Simulation summary

| crystal | space group | system | functional | remark | result | experiment |
|---|---|---|---|---|---|---|
| orthorhombic GeS | - | hole-type charge carriers | r2SCAN + spin-orbit coupling | - | Seebeck coefficient at 600 K and a carrier concentration of 1e+18 cm⁻³ 633 uV/K; Seebeck coefficient at 600 K and a carrier concentration of 1e+19 cm⁻³ 436 uV/K; Seebeck coefficient at 600 K and a carrier concentration of 1e+20 cm⁻³ 249 uV/K; Seebeck coefficient at 600 K and a carrier concentration of 1e+21 cm⁻³ 119 uV/K | - |
| fluorite NpO$_{2}$ | - | - | r2SCAN | - | heat of formation -3.69 eV/atom | formation enthalpy = -256.7 kcal/mol, or -3.711 eV/atom (298 K, oxygen bomb calorimetry) |
| cubic AsIn$_{4}$P$_{3}$ | #215 | at 600 K | r2SCAN+rVV10 | - | 3rd-order/2nd-order force ratio in percent for thermal displacements with classical statistics 25; four-phonon percentage of the total scattering rate of heat-carrying phonons 40; percentage contribution of tunneling to thermal conductivity 1 | - |
| La2AuAs2O | C2/m | holes | r2SCAN + spin-orbit coupling | The undoped crystal's own electrons and holes change the coefficient by 10 μV/K or more up to 10¹⁹ per cm³ at 300 K, up to 10²⁰ at 600 K and up to 10²⁰ at 900 K, and the second set's often at heavier doping and lower temperature too. Those values, of which some even have their sign reversed, hang on the gap, and on giving electrons and holes the same relaxation time. r2SCAN usually makes a gap too narrow. HSE06 gives these bands a gap of 0.27 eV | peak relaxation-time-normalized power factor at 300 K 5.2 ×10¹⁰ W/(m K² s); peak relaxation-time-normalized power factor at 600 K 12 ×10¹⁰ W/(m K² s); peak relaxation-time-normalized power factor at 900 K 16 ×10¹⁰ W/(m K² s) | - |